First-principles data

Task: estimate the GFN1-xTB (tight binding) result for SnSi7 (space group I-42m) (-3% biaxial strain in the (001) plane).
Answer: energy relative to the unstrained cell 16.81 meV/atom and mean in-plane stress, positive in tension -4.039 GPa